Simulation summary

* cubic scandium sesquioxide, (H_i + Vac_Sc) complex, charge 0, on the Sc site with 6 O at 2.08 to 2.16 Å, atom: O with 1 O at 1.51 Å and 3 Sc at 2.17 to 2.31 Å, 4.3 Å from the defect: r2SCAN ΔSCF (remark: such values missed their lab check) initial-state term of ΔEB(O 1s) (defective minus perfect crystal) 2.79 eV
* a-ZrO2/a-Al2O3 stack, O atom (bonded to 3 Al at 1.73 to 1.82 Å; 4.3 Å from the defect's centre; 3.0 Å into the amorphous Al2O3 from the interface) at an O vacancy (charge +1; spin moment 1 μB; 0.5 Å into the amorphous Al2O3 from the interface) in a stack: PBEsol ΔSCF on HSE06 geometries (remark: atoms' shifts narrowly missed their lab check; one small model of the interface; includes this model's interface dipole) oxygen 1s chemical shift excluding final-state screening, referred to the average photoemission line inside the amorphous ZrO2 film without the defect -0.80 eV, core-hole screening part of the oxygen 1s XPS peak shift from the mean position inside the defect-free amorphous ZrO2 layer 1.37 eV
* pristine W(110), O atom (in C8H10O2Ru; bonded to C, and to 2 W of the surface) of the adsorbed product of the step Ru(dmbd)(CO)3 → Ru(dmbd)(CO)2* + CO* (dmbd = 2,3-dimethylbutadiene), coverage 0.88 per nm²: r2SCAN ΔSCF on r2SCAN+rVV10 geometries (remark: not checked against measurements; the product may have lower forms) initial-state part of the O 1s shift (relative to O bonded to C in gaseous Ru(dmbd)(CO)3, after adding the adsorbate-free surface's work function) 0.03 eV
* silanol-terminated SiO2 (α-cristobalite, (101) face) with 4.9 single ≡Si–OH sites per nm², O atom (in CH3O3Zn; bonded to 2 O) of the adsorbed product of the step O-ZnMe* + O3 → O-Zn(OOOMe)* (earlier: ZnMe2 binds at O-H and loses Me as CH4), coverage 0.61 per nm²: r2SCAN ΔSCF on r2SCAN+rVV10 geometries (remark: its lab check passed, but had no case like this; the product may have lower forms) O 1s initial-state shift vs. the substrate line 2.77 eV
* hydroxylated wurtzite ZnO(10-10) with 3.0 terminal OH, 3.0 bridging OH and 3.0 H2O per nm², surface O atom (bonded to H, and to Mo of the adsorbate; donating an H bond to O; 2.3 Å above the adsorbate-free surface's top heavy atom) beside reacted MoO2Cl2 (split into ClHMoO3 (with OH from the slab, with no bond to the surface) and Cl (on Zn)), coverage 0.75 per nm²: r2SCAN ΔSCF on r2SCAN+rVV10 geometries (remark: its lab check passed, but had no case like this; other products may be lower) O 1s initial-state shift vs. the substrate line 0.85 eV
* bare hexagonal La2O3(0001) surface, surface O atom (bonded to 3 La, and to Mo of the adsorbate; 0.3 Å above the adsorbate-free surface's top heavy atom) beside intact adsorbed MoO2Cl2, coverage 0.83 per nm²: r2SCAN ΔSCF on r2SCAN+rVV10 geometries (remark: its lab check passed, but had no case like this; the substrate's O line converged slowly) O 1s initial-state shift vs. the substrate line 1.65 eV